formula	space group	theory	magnetic moment [μB/atom]
CoNbP₂	P6̄m2	r²SCAN	0.00
ordered K₀.₅Li₀.₅InSb	P3m1	r²SCAN	0.00
CCuKO₃	P2₁/m	r2SCAN+rVV10	0.00
VP	P-6m2	r²SCAN	0.00
AuSi₃Sr	I4mm	r²SCAN	0.00
AlC₂LiN₄	C2/m	LDA	0.00
BBr₄Na	I4₁/a	r2SCAN+rVV10	0.00
As₂CdK₅	P3̄m1	r2SCAN+rVV10	0.00
BiFS	Pnma	r2SCAN+rVV10	0.00
Ba₂Cl₆Sr	P6̄2m	r2SCAN+rVV10	0.00
BeSbZr	P6₃/mmc	r²SCAN	0.00
La₃Po₄	Cmmm	r²SCAN	0.00
B₄Mo₂Sc	Immm	GGA-PBEsol	0.00
BaCuGe	P6₃/mmc	r²SCAN	0.00
ordered Na₁.₅Li₀.₅WO₄	P1	r2SCAN+rVV10	0.00
F₄ITl	C2/m	HSE	0.00
BaLi₂Sn	Pmmn	r2SCAN+rVV10	0.00
CaMg2Sb2	P-3m1	rev-vdW-DF2	0.00
CsCu₃Te₂	P3̄m1	r2SCAN+rVV10	0.00
InGaO3	R3c	HSE	0.00
BaGa2SiSe6	P1	r²SCAN	0.00
AlPd₂Y	Fm3̄m	r²SCAN	0.00
SiY	Pnma	r²SCAN	0.00
LiPbGaF6	P-31c	r²SCAN	0.00
cubic N₃TaTh	-	r²SCAN	0.00
Ge₂RuTh₂	C2/m	r²SCAN	0.00
lucabindiite (As₄ClKO₆)	-	r2SCAN+rVV10	0.00
ordered BiOBr₀.₅Cl₁.₅	Cm	r2SCAN+rVV10	0.00
KIrPbH6	P4/nmm	r²SCAN	0.00
AuF₆Hg₂Sb	P312	r2SCAN+rVV10	0.00
GeLi₂PbS₄	P4₁22	r²SCAN	0.00
Li₂Mo₂N₄Zn	R3̄m	r²SCAN	0.00